Simulation summary

compound, space group, case, functional, result
cubic Fe₃NiSr₄O₁₂, "Im-3m, No. 229", -, DFT-r2SCAN, Curie temperature 705 K
LaNiIrSnP, P4/nmm, 193Ir Mössbauer spectrum, DFT-r2SCAN, Ir quadrupole splitting -2.55 mm/s; V_zz at the Ir nucleus -16.5 ×10²¹ V/m²; asymmetry parameter η of the Ir EFG tensor 0.00